Simulation summary

We ran derived from G₀W₀@HSE06 on Cd₂ZnSe₂S in Cmc2₁ and found that its Eg(G0W0) − Eg(HSE06) is 0.45 eV. We ran r2SCAN on a (11-21)-oriented surface of CaPt₆Ga₄ in P-6m2 and found that its γ_surf is 1.41 J/m².